Computed values

* wurtzite gallium(III) nitride, Na_Ga, charge 0, Cs but nearly C3v symmetry, local vibrational mode: the 3rd highest of 4, in a phonon gap: PBEsol at r2SCAN's lattice (remark: its lab check passed, but had no case like this) vibrational frequency in the harmonic approximation 469 cm⁻¹
* hydroxylated (101) face of α-cristobalite SiO2 with 4.9 OH nm⁻² present as single silanols, band of the torsion of OH bonded to Si (mixed with the Mo-C stretch of C bonded to Mo and O; one mode per cell) at the reacting site after the step Mo(CO)6 → Mo(CO)5* + CO, supercell cross-section 1.6 nm²: rev-vdW-DF2 (remark: such values missed their lab check in r2SCAN+rVV10; the product may have lower forms; less sure, as it couples to atoms that were held) vibrational frequency in the harmonic approximation 451 cm⁻¹
* bare Ru(0001), band of the torsion of CH3 bonded to three Ru (one mode per cell) at the reacting site after the step AlMe2(OiPr) → AlMe(OiPr)* + Me*, 1.0 nm² cell: rev-vdW-DF2 (remark: such values missed their lab check in r2SCAN+rVV10; the product may have lower forms) vibrational frequency in the harmonic approximation 466 cm⁻¹
* iridium(111) carrying a quarter monolayer of oxygen in fcc hollows, (2×2), band of the skeletal bend at C bonded to three C and Ru (mixed with the skeletal bend at CH2 bonded to two C; the highest in wavenumber of 4 such; one mode per cell) at the reacting site after the step Ru(EtCp)2 → C14H17Ru* + H* (Ru(EtCp)2 dissociates at a C-H bond of an ethyl's CH3), supercell cross-section 1.0 nm²: GGA-PBEsol (remark: such values missed their lab check in r2SCAN+rVV10; the product may have lower forms) vibrational frequency in the harmonic approximation 707 cm⁻¹
* amorphous InGaZnO4 with 6.9 OH per nm², band of the bend of OH bonded to Ga (the higher in wavenumber of 2 such; one mode per cell) at the reacting site before the step O-H* + O-ZnEt* → (O)2Zn* + C2H6 (earlier: ZnEt2 binds at O-H and loses Et as C2H6), 1.2 nm² cell: rev-vdW-DF2 (remark: such values missed their lab check in r2SCAN+rVV10; one small patch, and a learned potential made the glass) vibrational frequency in the harmonic approximation 861 cm⁻¹
* wurtzite zinc(II) oxide, Al_Zn–Ag_Zn, charge 0, C1 symmetry, local vibrational mode: the 4th highest of 8, mostly of atoms other than the defect's Al: r²SCAN (remark: its lab check passed, but had no case like this) vibrational frequency in the harmonic approximation 663 cm⁻¹
* adsorbate-free Ge(100) with tilted dimers in a p(2×2) arrangement, band of the C-H stretch of CH3 bonded to N (the 2nd highest in wavenumber of 3 such; 2 modes per cell) at the reacting site after the step Hf(NMe2)4 → Hf(NMe2)3* + NMe2*, supercell cross-section 1.3 nm²: r2SCAN+rVV10 (remark: the product may have lower forms) intensity-weighted mean harmonic frequency 2896 cm⁻¹, anharmonic vibrational frequency in the Morse approximation 2760 cm⁻¹, harmonic vibrational frequency upon H-to-D isotopic substitution 2088 cm⁻¹
* pristine m-HfO2(-111) surface, band of the Mo-O stretch of O bonded to Hf and Mo (one mode per cell) at the reacting site after the step MoCl5 → MoCl4* + Cl*, supercell cross-section 1.3 nm²: rev-vdW-DF2 (remark: such values missed their lab check in r2SCAN+rVV10; the product may have lower forms) vibrational frequency in the harmonic approximation 796 cm⁻¹
* 2H-molybdenum disulphide in P6_3/mmc, Se_S–C_S, 2H polytype, at the measured lattice, charge 0, C3v symmetry, local vibrational mode: the 2nd highest of 3: RPBE vibrational frequency in the harmonic approximation 583 cm⁻¹
* 4H-silicon carbide, vanadium incorporated on the Si sublattice next to a C-on-Si antisite, 4H polytype, charge +1, Cs symmetry, local vibrational mode: the 2nd highest of 6 found about its light atoms, mostly of atoms other than the defect's C, in a phonon gap: PBEsol at r2SCAN's lattice (remark: its lab check passed, but had no case like this; the defect has a further local mode, which wasn't calculated) vibrational frequency in the harmonic approximation 716 cm⁻¹
* Mo(110) covered by half a monolayer of O in 3-fold hollow sites with (2×1) periodicity, band of the bend of SH bonded to three Mo (the lower in wavenumber of 2 such; one mode per cell) at the reacting site after the step H2S → SH* + H* (H2S dissociates at a bond to H), supercell cross-section 1.1 nm²: rev-vdW-DF2 (remark: such values missed their lab check in r2SCAN+rVV10; the product may have lower forms) vibrational frequency in the harmonic approximation 467 cm⁻¹
* zinc-blende GaAs in F-43m, O on As's site next to a vacancy of Ga, charge -2, C3v symmetry, local vibrational mode: the only one, 2-fold degenerate: RPBE at r2SCAN's lattice (remark: the cell may be too small) harmonic vibrational frequency (64-site supercell, single k-point) 389 cm⁻¹
* Si(001)-(2×1) surface terminated with hydrogen except at the reaction site, band of the bend of GeH bonded to Ge and two Si (2 modes per cell) at the reacting site after the step Ge2H6(g) → Ge2H5* + H* (at the two atoms of one dimer (bare Ge and bare Ge)), supercell cross-section 2.4 nm²: GGA-PBEsol (remark: the product may have lower forms) intensity-weighted mean harmonic frequency 540 cm⁻¹
* clean Rh(111), band of the rock of NH2 bonded to two Rh (2 modes per cell) at the reacting site after the step N2H4 → NH2* + NH2* (N2H4 dissociates at its N-N bond), supercell cross-section 1.0 nm²: r2SCAN+rVV10 (remark: such values missed their lab check in r2SCAN+rVV10; the product may have lower forms) intensity-weighted mean harmonic frequency 643 cm⁻¹, harmonic vibrational frequency upon H-to-D isotopic substitution 480 cm⁻¹
* 2H-tungsten disulphide, V_S–N_S, 2H polytype, at the measured lattice, charge -1, C1 symmetry, local vibrational mode: the highest of 4, mainly a stretch of W-N: r²SCAN vibrational frequency in the harmonic approximation 617 cm⁻¹, localised-mode wavenumber in the harmonic approximation for ¹⁵N rather than ¹⁴N on the defect's N site 598 cm⁻¹
* β-Si3N4(0001) with 6.0 NH2 and 6.0 NH per nm², band of the symmetric N-H stretch of weakly hydrogen-bonded NH2 bonded to Hf and Si (one mode per cell) at the reacting site before the step N-H* + N-HfCl3* → (N)2HfCl2* + HCl (earlier: HfCl4 binds at N-H and loses Cl as HCl), 1.5 nm² cell: GGA-PBEsol (remark: such values missed their lab check in r2SCAN+rVV10) vibrational frequency in the harmonic approximation 3331 cm⁻¹